When the (110) surface of copper aluminum ditelluride (CuAlTe₂) [#122] (6.4 Å slab) is calculated with PBE+D3(BJ), the ionization potential is 5.0 eV.
We ran GGA-PBEsol on the (100) surface of hafnium molybdenum oxide HfMoO₅ [#31] (5.7 Å slab) and found that its ionization potential is 6.9 eV.
When the (001) surface of NaCl-type strontium sulfide (17.9 Å slab) is calculated with PBE+D3(BJ), the ionization potential is 4.5 eV.
When an ultrathin sheet of Ge₂BiSb₃Te₈ [#6] (1 ML) is calculated with r²SCAN (remark: doubtful), the ionization potential is 4.6 eV.
Experiment gives SnO2 (P42/mnm) an ionisation energy of 8.6 eV. When the (100) surface of rutile SnO2 [P42/mnm] (9.5 Å film) is calculated with HSE06@PBE, the ionization potential is 9.4 eV.
We ran LDA on the (100) surface of SiGe [#51] (9.9 Å thick hydrogen-passivated film) and found that its ionization potential is 4.6 eV.
When the (11-20) surface of BiSb [R3m] (11.1 Å film) is calculated with rSCAN, the ionization potential is 4.5 eV.
We ran LDA on a (111)-oriented slab of lithium telluride (Li₂Te) (~11 Å thick) and found that its ionization potential is 4.9 eV.
When an ultrathin sheet of ZrSSe [#164] (3-layer-thick film) is calculated with PBE+D3(BJ), the ionization potential is 5.8 eV.
When the (100) surface of α-cristobalite-like carbon dioxide (6.1 Å slab) is calculated with HSE06@PBE, the ionization potential is 10.8 eV.
We ran GGA-PBE on the (11-20) surface of Mg3P2 [P-3m1] (8.3 Å film) and found that its ionization potential is 4.3 eV.
We ran PBE+D3(BJ) on an ultrathin sheet of CdI2-type hafnium disulfide (5-layer-thick film) and found that its ionization potential is 6.2 eV.
We ran WC on an ultrathin sheet of In₂AlGaSe₂Te₂ and found that its ionization potential is 5.0 eV.
We ran r²SCAN on an ultrathin sheet of silicon disulfide (SiS₂) and found that its ionization potential is 6.9 eV.
When a (0001)-oriented slab of Rb₃Bi intermetallic (approximately 12 Å thick, with K on the outermost Rb sites) is calculated with WC, the ionization potential is 2.4 eV.
We ran GGA-PBEsol on the (11-20) surface of InAlP2 [P3m1] (8.0 Å film) and found that its ionization potential is 5.6 eV.